Computed values

- ScInSe2 in R3m: SevenNet-0 (machine-learned potential) B0 37 GPa
- Cr2Co2Ni3Pt in Fmmm: PET-OMat-S (machine-learned potential) B0 171 GPa